With DFT-HSE06, we obtain for Ti5SnIn2O2 (space group I4/mmm) (remark: doubtful: the cell and its end members may not have kept one structure) an energy of mixing from Ti3InO and Sn3InO in the Pm-3m structure of 30.45 meV/atom.